DFT results

At the DFT (r2SCAN) level, neutral interstitial gallium (Ga_i) in Ga6AlAs6Sb [R3m] (42-site supercell, all Δμ = 0 relative to the elemental phases) (remark: doubtful: it includes the strain energy of another functional's geometry) shows an E_f of 2.80 eV.
At the SevenNet-0 (machine-learned potential) level, a neutral Cu interstitial in NaBaGaF6 [P312] (27-atom cell, from the pure elements) shows an E_f of 2.64 eV.